DFT results

Q: What does BEEF-vdW + harmonic transition-state theory on rescaled rev-vdW-DF2 geometries and vibrations give for diffusion of subsurface H toward the Si-terminated tetragonal WSi<sub>2</sub>(112) surface (the most weakly bound atom of an adsorbed layer of 9.7 H atoms/nm² (8 per cell), with the others left on the surface, from its most stable site 2.15 to 4.3 Å deep to that up to 2.15 Å deep, no tunneling) (remark: not checked against measurements)?
A: The rate constant at 200 °C expressed as log₁₀(k/s⁻¹) is 13.0, the rate constant at 300 °C expressed as log₁₀(k/s⁻¹) is 13.1 and the rate constant at 400 °C expressed as log₁₀(k/s⁻¹) is 13.1.

Q: What does r2SCAN+rVV10//rev-vdW-DF2 give for CH<sub>3</sub>CH<sub>2</sub>C(O)CHCHCHCHCH_ads on molybdenum (110) (remark: the same calculation in rev-vdW-DF2 missed its lab check)?
A: The formation energy relative to CH<sub>4</sub>(g), H<sub>2</sub>O(g) and H<sub>2</sub>(g) is 5.03 eV.

Q: What does HSE06 on r2SCAN geometries give for an In atom (neighbours O at 2.09, 2.12, 2.19, 2.20, 2.33 and 2.38 Å; nearest metal Ga at 3.26 Å; 6.25 Å from the defect) at an O vacancy holding one H (charge 0; as H on metal; the missing O was bonded to 1 In and 2 Ga; nearest metals Ga at 1.6 Å, Ga at 1.7 Å, In at 2.9 Å, Ga at 3.1 Å and Ga at 3.2 Å) in amorphous In-Ga-O with In:Ga = 1:2 (remark: a learned potential made the glass; this form is never the stable one in HSE06)?
A: The s contribution to the local spin moment in the PAW sphere is 0.002 electrons, the spin-up minus spin-down p occupancy of the atom's PAW sphere is 0.002 electrons and the atomic d spin population ρ<sub>d</sub> within the PAW radius is 0.001 electrons.

Task: estimate the HSE06 result for Ta replacing Hf in the TaC(001)/m-HfO<sub>2</sub>(001)/TaC(001) MIM stack (3.3 Å from the electrode's outer plane at interface 1, in the monoclinic HfO2, at a site bonded to 1 C + 5 O, 7.5×10¹³ per cm²) (remark: one site in one model; the defect moves or rebonds away from this site; includes another atom's leaving its site).
Answer: ΔN<sub>Bader</sub> of the electrode due to the defect (positive for electrons gained) 0.71 and Q<sub>Bader</sub>(Ta) 2.69 e

Q: What does B3LYP-D4/C-PCM give for water attack on cluster-modeled GeO<sub>2</sub> (Ge(OGeH<sub>3</sub>)(OH)<sub>2</sub>-OGeH<sub>3</sub>) with Ge-O bond rupture in aqueous solution (3 further explicit waters, in pure water, associative path) (remark: this method missed its lab check)?
A: The free-energy increase ΔG at 25 °C between the two states identified by ωB97M-V as setting the barrier is 62.0 kJ mol⁻¹.

Q: What does rev-vdW-DF2 give for adsorbed SiO on Si-terminated NiSi<sub>2</sub>(111) (remark: this method missed its lab check)?
A: The adsorption energy ΔE<sub>ads</sub> (exothermic negative) is -2.57 eV and the formation energy relative to H<sub>2</sub>O(g), SiH<sub>4</sub>(g) and H<sub>2</sub>(g) is -1.26 eV.

Task: estimate the RPBE//r2SCAN+rVV10 result for the reaction Zr(C2H5)* + F* + C2H6(g) → Zr(C2H5)2* + HF(g) at a top Zr atom (originally bonded to already come out onto the surface, 6.4 Å from its site, and has 6 F) on fluorinated monoclinic ZrO2(-111), with 18.0 F per nm² (in a rebuilt form of the surface, 1.33 nm² cell) (remark: not checked against measurements; includes a rearrangement of the surface; the surface has many rebuilt forms, and lower ones may exist; the surface is metastable, as it has a lower form).
Answer: reaction energy of the ligand uptake step 1.66 eV

Task: estimate the HSE06-D3(BJ)//r2SCAN+rVV10 result for tricarbonyl(trimethylenemethane)ruthenium adsorbed on a full inhibitor layer of butanethiol (bound by BuSH + OH* → C4H9S* + H2O; 5.2 per nm²), less one molecule per cell, on amorphous InGaZnO<sub>4</sub> with 6.9 OH/nm² (1.16 nm² cell) (remark: not checked against measurements; one patch of a glass that a learned potential made; the slab has a lower form).
Answer: non-dissociative adsorption energy (negative if bound) -0.49 eV

Task: estimate the ωB97X-D3(BJ) result for gaseous RhBr2 (name: rhodium dibromide).
Answer: zero-point energy 0.040 eV

Task: estimate the LAK on r2SCAN geometries result for an O atom (bonded to 2 In and 2 Ga; 2.35 Å from the defect) at interstitial H (charge -1; as a hydroxyl; nearest metals Ga at 2.4 Å, Ga at 2.4 Å, Ga at 2.5 Å, In at 2.7 Å and In at 2.9 Å) in a-InGaZnO (In:Ga:Zn = 1:4:1) (remark: such values missed their lab check; a learned potential made the glass; metals trap two of the electrons, and in HSE06 such forms are almost never as stable as charge +1; includes a lasting rearrangement of the glass).
Answer: ¹⁷O QCC (C_Q) 1.65 MHz

Q: What does harmonic transition-state theory on r2SCAN+rVV10//rev-vdW-DF2 give for BF* + H* → HF* + B* on Ir(111) (remark: the same calculation in rev-vdW-DF2 missed its lab check on barriers; the saddle is only one stage's, and another may be higher; DFT didn't follow the whole path)?
A: The log10 of the forward rate constant in s⁻¹ at 200 °C, per site at unit coverages is -12.2, the log10 of the forward rate constant in s⁻¹ at 300 °C, per site at unit coverages is -7.8, the log10 of the forward rate constant in s⁻¹ at 400 °C, per site at unit coverages is -4.7 and the log10 of the backward rate constant in site⁻¹ s⁻¹ at 300 °C and unit coverages is 11.2.

Task: estimate the ωB97M-V//ωB97X-D3(BJ) result for dissociative ionization of gaseous AlH(NiPr<sub>2</sub>) by electron impact to give AlH, rearranged NiPr<sub>2</sub>⁺ and 2 outgoing electrons (remark: not checked against measurements).
Answer: thermodynamic energy threshold E<sub>thr</sub> at 0 K 7.34 eV

Task: estimate the LDA result for zinc blende Al<sub>0.83</sub>Sc<sub>0.17</sub>N doped with 8.33% La on the cation sites (stress-free, one quasi-random Al36Sc8La4N48 cell) (remark: not checked against measurements).
Answer: unit-cell edge length a 4.509 Å

Task: estimate the RPBE//r2SCAN+rVV10 result for initially bare Ge(100), with buckled dimers (p(2×2)), after adsorbing 6.3 HF per nm² (1.28 nm² cell) (remark: a rebuilt layer, which a real surface needn't reach; r2SCAN+rVV10 missed its lab check on level shifts).
Answer: vacuum level offset between the modified and unmodified surfaces (modified minus unmodified), referenced to the bulk-like region of the slab 0.89 eV

Task: estimate the r²SCAN result for a gallium substitutional on silicon paired with a germanium substitutional on silicon in low quartz (SiO<sub>2</sub>) (charge -1, atom: Ge with 4 O at 1.70 to 1.76 Å, part of the defect).
Answer: QTAIM atomic charge of Ge in the ground state 2.54 e

Q: What does ωB97M-V/SMD//B3LYP-D4 give for the third transition state in the aqueous cleavage of the Si-N bond of Si(NH2)3-NHSiH3 (a cluster model of silicon nitride) by two HF (3 further explicit waters, etchant at 1 mol/L, its parts already together, associative path; at this point: Si-F forms)?
A: The Si(central)–N(leaving) Wiberg index is 0.71, the IAO atomic charge at the Si centre is 1.78 e, the IAO atomic charge on the departing N atom is -1.20 e and the Wiberg bond order of the Si–F bond being formed is 0.15.